Simulation summary

With harmonic transition-state theory on rev-vdW-DF2, we obtain for the reaction CH2C(OH)CHCO* → CH2C(O)CHCO* + H* on Ru(0001) (remark: this method missed its lab check on barriers) a log10 kf(200 °C) in s⁻¹ of 9.4, a log10 kf(300 °C) in s⁻¹ of 10.0, a log10 kf(400 °C) in s⁻¹ of 10.4, a log10 of the reverse reaction rate per site in s⁻¹ at unit coverages and 300 °C of 4.4 and a log10 of the reactive sticking coefficient at 300 °C of 0.0.